Calculated properties

We ran r²SCAN+rVV10 on a neutral N atom on Si's site in 4H-SiC(11-20):H (cell cross-section 1.07 nm² parallel to the surface) (remark: the dopant has lost some of that site's bonds) and found that its mean length of the N atom's bonds to the host (in the fifth atomic layer) is 1.59 Å.